Simulation summary

Calculations on O diffusion into the Si/Ti-terminated TiSi(210) surface (axes b < c < a, the most weakly bound atom of an adsorbed layer of 10.3 O atoms/nm² (10 per cell), with the others left on the surface, from its most stable site on the surface to that up to 2.15 Å deep) with BEEF-vdW + harmonic transition-state theory on rescaled rev-vdW-DF2 geometries and vibrations (remark: not checked against measurements) yield a lg(k/s⁻¹) at 200 °C of 6.2, a lg(k/s⁻¹) at 300 °C of 7.4 and a lg(k/s⁻¹) at 400 °C of 8.3.